First-principles data

| Formula | Space group | Functional | Result |
|---|---|---|---|
| ordered Ga0.25Al0.75P0.25As0.75 | Cm, monoclinic | PBE | directional harmonic mean hole mass ⟨1/m_h*⟩⁻¹ 0.219 m_0 |
| ordered Al0.2Ga0.8As | I-4, tetragonal | r2SCAN | directional harmonic mean hole mass ⟨1/m_h*⟩⁻¹ 0.152 m_0; VRH shear modulus G 47.07 GPa; Hill-averaged Young's modulus 116.4 GPa; Hill-averaged Poisson ratio 0.236; empirical-model Hv 7.108 GPa |